| Crystal | Symmetry | Case | Method | Result |
|---|---|---|---|---|
| FeIrPt2 | Fm-3m, #225 | - | DFT-r2SCAN | electronic DOS in a window of about ±0.2 eV centered on the Fermi energy 1.031 states/eV per atom; mean magnitude of the group velocity on the Fermi surface 3.321 10⁵ m/s; spin polarization around the Fermi energy -7.63 %; maximum local spin moment 3.341 μB |
| Co2Au3In3 | P3m1, #156 | -1.5% strain applied along the [0001] axis | rVV10 | electronic DOS in a window of about ±0.2 eV centered on the Fermi energy 0.622 states/eV per atom; spin polarization around the Fermi energy -31.27 %; maximum local spin moment 1.788 μB; uniaxial stress (tension positive) -0.441 GPa |
| SiC | P-6m2, #187 | - | GFN1-xTB (tight binding) | electronic DOS in a window of about ±0.2 eV centered on the Fermi energy 0.404 states/eV per atom; mean magnitude of the group velocity on the Fermi surface 5.702 10⁵ m/s; ΔE relative to P3m1 1355 meV atom⁻¹ |
| GaSbI | P-3m1 | - | r2SCAN+rVV10 | electronic DOS in a window of about ±0.2 eV centered on the Fermi energy 0.350 states/eV per atom |
| AuGaS2 | C2/m, #12 | - | DFT-PBEsol | electronic DOS in a window of about ±0.2 eV centered on the Fermi energy 0.297 states/eV per atom; mean magnitude of the group velocity on the Fermi surface 5.639 10⁵ m/s |
| hexagonal PtSn | - | under uniaxial strain of -1.5% in the [0001] direction, other dimensions fixed | DFT-r2SCAN | electronic DOS in a window of about ±0.2 eV centered on the Fermi energy 0.342 states/eV per atom; mean magnitude of the group velocity on the Fermi surface 10.73 10⁵ m/s; strain energy 4.740 meV atom⁻¹; uniaxial stress (tension positive) -4.989 GPa |
| Ti3LaB | Pm-3m, #221 | keeping the Sc3LaB lattice | DFT-r2SCAN | electronic DOS in a window of about ±0.2 eV centered on the Fermi energy 1.819 states/eV per atom |
| Hf2Zr2VN5 | R-3m | - | DFT-PBEsol | electronic DOS in a window of about ±0.2 eV centered on the Fermi energy 0.405 states/eV per atom |
| rock salt HfC | Fm-3m, #225 | +2% strain applied along the [001] axis | TPSS | electronic DOS in a window of about ±0.2 eV centered on the Fermi energy 0.142 states/eV per atom; strain energy 7.115 meV atom⁻¹; uniaxial stress (tension positive) 9.035 GPa |
| Bi2RuVO6 | P4/mmm, #123 | - | optB88-vdW | electronic DOS in a window of about ±0.2 eV centered on the Fermi energy 0.607 states/eV per atom; spin polarization around the Fermi energy 59.94 %; maximum local spin moment 1.012 μB |
| NbSSe | - | sheet, +0.5% biaxial strain in its plane | GFN1-xTB (tight binding) | electronic DOS in a window of about ±0.2 eV centered on the Fermi energy 1.545 states/eV per atom; strain energy 0.413 meV atom⁻¹; mean in-plane stress (σxx + σyy)/2 (negative in compression) 0.353 N/m |
| Au3Ga3Bi2 | Pmm2, #25 | - | revTPSS | electronic DOS in a window of about ±0.2 eV centered on the Fermi energy 0.438 states/eV per atom |